Formula & Space group & System & Method & Remark & Energy relative to the unstrained cell [meV/atom] \\
\hline
HgGeSe & Pmn21 & +3.6% biaxial strain in the (001) plane, other dimensions held & PBEsol & doubtful & 11.34 \\